formula	space group	system	theory	remark	result
C$_{10}$H$_{7}$F$_{2}$N$_{3}$O	P$\bar{1}$	at 1.5 GPa	rVV10	doubtful	directional harmonic mean hole mass ⟨1/m$_{h}$*⟩⁻¹ 1.926 m_0
In$_{5}$AgLa	P4/mmm	-2.25% equibiaxial strain in (001), other strain components zero	PET-MAD-S 1.6 (machine-learned potential)	-	ΔE vs. the undeformed cell 8.715 meV atom⁻¹; average in-plane stress (tensile positive) -2.577 GPa
Ni$_{4}$Pt$_{3}$Ge$_{4}$	P3m1	-	DFT-PBEsol	-	theoretical energy band gap 0.00 eV
Nb5Mn4Rh	P4/mmm	-	SCAN+rVV10	-	cell volume per atom 14.4 A^3/atom
ordered Mg$_{0.25}$Cd$_{0.75}$O	Pmmm	(001) biaxial strain, ε = +3%	MN15-L	-	theoretical lowest direct bandgap 0.387 eV
AgV$_{3}$	Pm$\bar{3}$m	-	DFT (LDA)	-	density of electronic states g(E) within roughly 0.2 eV on either side of the Fermi level 1.599 states/eV per atom; ⟨v$_{F}$⟩ 2.542 10⁵ m/s
ZnCd$_{5}$S$_{2}$Te$_{4}$	P3m1	-	SOGGA	-	formation energy from the elements -0.39 eV/atom
ordered AmAs$_{0.25}$P$_{0.75}$	Pm$\bar{3}$m	-	HSE12s	-	max. atomic spin moment m$_{s}$ 6.068 μB
PdYMg	P6$_{3}$/mmc	-	SCAN	doubtful: it includes the strain energy of another functional's geometry	formation energy from the elements -0.70 eV/atom
NpBr$_{3}$	P6$_{3}$/m	(0001) biaxial strain, ε = +1.6%	PBEsol+U+SOC	-	magnetic moment 0.91 μB/atom
CuAgTa	P4/nmm	uniaxial [100] strain of -0.5%	DFT-r2SCAN	-	cell volume per atom 15.7 A^3/atom
FeMn$_{5}$C$_{2}$	Pmn2$_{1}$	at 6 GPa	DFT-r2SCAN	-	unit-cell parameter a 6.537 Å; unit cell dimension b 4.887 Å; lattice parameter c 4.378 Å; theoretical density 8.419 g/cc; average nearest-neighbor distance ⟨d$_{NN}$⟩ 1.949 Å; minimum first-shell coordination distance d$_{min}$ of C 1.925 Å
RhCo6Al	P-6m2	-	optB86b-vdW	-	magnetic moment 1.11 μB/atom
BiInAu$_{2}$	P4/mmm	-	PET-MAD-S 1.6 (machine-learned potential)	-	bulk modulus K 75 GPa
ordered Sn$_{0.5}$Ge$_{0.5}$Bi$_{2}$Se$_{4}$	-	isolated sheet, in-plane ε$_{xx}$ = ε$_{yy}$ = +1%	r2SCAN+D3(BJ)	doubtful	electron affinity (EA) 5.80 eV
Al$_{2}$HgPo$_{4}$	I$\bar{4}$	(001) biaxial strain, ε = +3%	HSE12s	-	theoretical lowest direct bandgap 0.815 eV